At the LAK on r2SCAN geometries level, an In atom (neighbours O at 2.13, 2.13, 2.18, 2.20, 2.23 and 2.37 Å; nearest metal Ga at 2.99 Å; 4.37 Å from the defect) at interstitial H (charge 0; as H on metal; nearest metals Zn at 1.7 Å, In at 2.2 Å, Ga at 2.7 Å, Ga at 3.1 Å and Ga at 3.2 Å) in amorphous InGaZnO4 (a-InGaZnO4) (remark: a learned potential made the glass; the structure isn't a minimum in HSE06; this form is never the stable one in HSE06) shows a net s spin on the atom (in its PAW sphere) of -0.001 electrons, a net p spin on the atom (in its PAW sphere) of -0.001 electrons and a net d spin on the atom (in its PAW sphere) of 0.000 electrons.
According to HSE06 on r2SCAN geometries, a Zn atom (neighbours O at 1.94, 1.97, 1.97 and 2.15 Å; nearest metal Ga at 2.73 Å; 2.83 Å from the defect) at an O vacancy (charge +1; the missing O was bonded to 1 In, 1 Ga and 2 Zn; nearest metals Zn at 1.8 Å, Zn at 1.9 Å, Ga at 2.3 Å, In at 2.5 Å and Zn at 2.8 Å) in amorphous InGaZnO_x (In/Ga/Zn molar ratio 1/3/6) (remark: a learned potential made the glass; this form is never the stable one in HSE06) has a net s spin on the atom (in its PAW sphere) of 0.000 electrons, a net p spin on the atom (in its PAW sphere) of 0.002 electrons and a net d spin on the atom (in its PAW sphere) of 0.005 electrons.
At the DFT (r2SCAN) level, an H atom (neighbours Zn at 1.64 Å (which has 3 O), Ga at 1.80 Å (4 O); nearest O at 2.51 and 2.56 Å) at an O vacancy holding one H (charge 0; as H on metal; the missing O was bonded to 1 In, 1 Ga and 2 Zn; nearest metals Ga at 1.6 Å, Zn at 1.9 Å, In at 2.6 Å, Zn at 2.6 Å and Zn at 3.6 Å) in amorphous InGaZnO_x (In/Ga/Zn molar ratio 1/3/2) (remark: a learned potential made the glass; it may ionize in a larger cell; this form is never the stable one in HSE06) shows a net s spin on the atom (in its PAW sphere) of 0.002 electrons.
According to DFT (r2SCAN), an H atom (neighbours Zn at 1.67 Å (which has 2 O), Zn at 1.77 Å (4 O); nearest O at 2.30 and 2.66 Å) at an O vacancy holding two H (charge +1; as two H on metals; the missing O was bonded to 4 Zn; nearest metals Zn at 1.7 Å, Zn at 2.0 Å, Zn at 2.5 Å, Zn at 3.2 Å and Zn at 3.5 Å) in amorphous In-Zn oxide (In:Zn = 1:3) (remark: a learned potential made the glass; the structure isn't a minimum in HSE06; this form is never the stable one in HSE06) has a net s spin on the atom (in its PAW sphere) of 0.096 electrons.
According to LAK on r2SCAN geometries, a Ga atom (neighbours O at 1.85, 1.86 and 1.88 Å; nearest metal Zn at 2.89 Å; 1.75 Å from the defect) with the most spin in its sphere at an O vacancy holding one H (charge 0; as H on metal; the missing O was bonded to 1 Ga and 3 Zn; nearest metals Ga at 1.7 Å, Zn at 2.1 Å, Zn at 2.1 Å, Zn at 2.5 Å and Ga at 3.2 Å) in a-Ga-Zn-O (cation ratio Ga:Zn = 1:5) (remark: a learned potential made the glass; this form is never the stable one in HSE06) has a net s spin on the atom (in its PAW sphere) of 0.116 electrons, a net p spin on the atom (in its PAW sphere) of 0.115 electrons and a net d spin on the atom (in its PAW sphere) of 0.002 electrons.
At the HSE06 on r2SCAN geometries level, a Ga atom (neighbours O at 1.82, 1.83, 1.84 and 1.96 Å; nearest metal Ga at 2.79 Å; 2.94 Å from the defect) at interstitial H (charge 0; as unbonded H; nearest metals Ga at 2.4 Å, Ga at 2.7 Å, Ga at 2.8 Å, Ga at 2.9 Å and Ga at 3.0 Å) in amorphous Ga2O3 (remark: a learned potential made the glass; this form is never the stable one in HSE06) shows a net s spin on the atom (in its PAW sphere) of -0.001 electrons, a net p spin on the atom (in its PAW sphere) of -0.001 electrons and a net d spin on the atom (in its PAW sphere) of 0.000 electrons.
At the HSE06 on r2SCAN geometries level, a Ga atom (neighbours O at 1.81, 1.88, 1.90 and 1.95 Å; nearest metal Ga at 2.75 Å; 2.08 Å from the defect) at an O vacancy (charge +1; the missing O was bonded to 3 Ga; nearest metals Ga at 1.7 Å, Ga at 2.0 Å, Ga at 2.1 Å, Ga at 2.8 Å and Ga at 3.4 Å) in amorphous InGaZnO_x (In/Ga/Zn molar ratio 1/4/1) (remark: a learned potential made the glass; this form is never the stable one in HSE06) shows a net s spin on the atom (in its PAW sphere) of 0.004 electrons, a net p spin on the atom (in its PAW sphere) of 0.005 electrons and a net d spin on the atom (in its PAW sphere) of 0.005 electrons.
At the HSE06 on r2SCAN geometries level, an O atom (neighbours In at 2.15 Å (which has 4 O), In at 2.17 Å (6 O), In at 2.17 Å (5 O), In at 2.22 Å (5 O); 3.5 Å from the defect) at an O vacancy (charge +1; the missing O was bonded to 2 In and 1 Zn; nearest metals Zn at 2.0 Å, In at 2.0 Å, In at 2.0 Å, In at 3.6 Å and Zn at 3.6 Å) in a-In-Zn-O (cation ratio In:Zn = 2:1) (remark: a learned potential made the glass; the structure isn't a minimum in HSE06; it may ionize in a larger cell; this form is never the stable one in HSE06) shows a net s spin on the atom (in its PAW sphere) of 0.005 electrons and a net p spin on the atom (in its PAW sphere) of 0.043 electrons.
According to LAK on r2SCAN geometries, an O atom (neighbours Ga at 1.85 Å (which has 3 O), Ga at 1.85 Å (4 O), Zn at 2.00 Å (4 O); 2.86 Å from the defect) at an O vacancy (charge +1; the missing O was bonded to 1 In, 2 Ga and 1 Zn; nearest metals Ga at 1.8 Å, Zn at 2.3 Å, Ga at 2.4 Å, In at 2.5 Å and Ga at 3.6 Å) in amorphous InGaZnO_x (In/Ga/Zn molar ratio 1/2/1) (remark: a learned potential made the glass; this form is never the stable one in HSE06) has a net s spin on the atom (in its PAW sphere) of 0.005 electrons and a net p spin on the atom (in its PAW sphere) of 0.066 electrons.
At the HSE06 on r2SCAN geometries level, an O atom (neighbours Ga at 1.80 Å (which has 4 O), Zn at 1.88 Å (4 O), Zn at 1.96 Å (4 O); 2.3 Å from the defect) at interstitial H (charge 0; as H on metal; nearest metals Zn at 1.8 Å, Zn at 2.1 Å, Ga at 2.4 Å, Zn at 2.4 Å and Zn at 2.9 Å) in amorphous In-Ga-Zn oxide (In:Ga:Zn = 1:1:4) (remark: a learned potential made the glass; this form is never the stable one in HSE06) shows a net s spin on the atom (in its PAW sphere) of 0.008 electrons and a net p spin on the atom (in its PAW sphere) of 0.099 electrons.
At the HSE06 on r2SCAN geometries level, an O atom (neighbours Ga at 1.82 Å (which has 4 O), Zn at 1.92 Å (4 O), Zn at 1.97 Å (4 O); 2.42 Å from the defect) at interstitial H (charge 0; as H on metal; nearest metals Zn at 1.8 Å, Zn at 1.9 Å, Zn at 2.2 Å, Zn at 2.6 Å and Zn at 2.8 Å) in a-Ga-Zn-O (cation ratio Ga:Zn = 1:1) (remark: a learned potential made the glass; the structure isn't a minimum in HSE06; this form is never the stable one in HSE06) shows a net s spin on the atom (in its PAW sphere) of 0.006 electrons and a net p spin on the atom (in its PAW sphere) of 0.096 electrons.
According to DFT (r2SCAN), a Ga atom (neighbours O at 1.83, 1.90, 2.06 and 2.10 Å; nearest metal Ga at 2.76 Å; 1.48 Å from the defect) with the most spin in its sphere at an O vacancy (charge +1; the missing O was bonded to 3 Ga; nearest metals Ga at 1.5 Å, Ga at 1.9 Å, Ga at 2.2 Å, Ga at 3.2 Å and Ga at 3.6 Å) in a-Ga-Zn-O (cation ratio Ga:Zn = 5:1) (remark: a learned potential made the glass; this form is never the stable one in HSE06) has a net s spin on the atom (in its PAW sphere) of 0.077 electrons, a net p spin on the atom (in its PAW sphere) of 0.068 electrons and a net d spin on the atom (in its PAW sphere) of 0.010 electrons.